| crystal | system | method | remark | result |
|---|---|---|---|---|
| α-cristobalite SiO2(101) with 4.9 single Si-OH groups per nm² | etch step (*NH)(*O)2SiF + HF(g) + NH3(g) → (*O)2SiF2···*NH2 + NH3(g) (HF adding across the Si-N back bond, with NH3 as the proton's relay; NH in place of one of the site's O neighbours), surface area of 1.63 nm² per cell | HSE06-D3(BJ)//r2SCAN+rVV10 | not checked against measurements; a proton is already shared or passed in the adsorbed state | total co-adsorption energy of the two molecules in the initial state, negative for binding -1.49 eV |
| amorphous Si3N4 substrate covered with NH2 at 4.3 per nm² and NH at 4.3 per nm² | etch step (*N)SiF3 + HF(g) + H2O(g) → *NH + H2O(g) + SiF4(g) (HF breaking the last Si-N back bond, with H2O as the proton's relay; once the site has reacted with 2 HF), initial d(Si-F) = 1.58, 1.58, 1.58 Å and d(Si-N) = 1.67 Å at the reacting Si, 1.67 Å bond broken, cell area 1.16 nm² | rev-vdW-DF2//r2SCAN+rVV10 | not checked against measurements; a proton is already shared or passed in the adsorbed state; one patch of a glass that a learned potential made; one site of one small amorphous model; the surface is metastable, as it has a lower form | energy change on co-adsorbing the two unreacted molecules (negative means bound) -1.36 eV |